When GaAs:Ca (F-43m, N_Ca = 3.4×10²⁰ cm⁻³, 1.56% of Ga sites) (periodically doped with neutral impurities, r2SCAN cell parameters from before doping, excluding SOC) is calculated with LAK on r²SCAN geometries (remark: not checked against measurements), the Bloch spectral weight of the unfolded band at the Fermi level E_F is 69 %, the Ca band character at E_F is 3.5 % and the projected weight of the undoped band on the atom to be replaced, at the Fermi surface is 0.4 %.